Calculations on BeB12C2 (R-3m) with r2SCAN yield a bulk modulus of 229 GPa.

Calculations on Ni3InAl2 intermetallic (P4/mmm) with r2SCAN yield a bulk modulus of 159 GPa.

With r2SCAN+rVV10, we obtain for Ca3Sn4Te8 (C2/m) a mean Bader basin volume (Ca) of 14.7 Å³, a mean Bader basin volume (Sn) of 24.5 Å³ and a mean Bader basin volume (Te) of 44.2 Å³.

With r2SCAN, we obtain for Ca8Pd3Pt2 intermetallic (Cmmm) a formation energy of -0.69 eV/atom.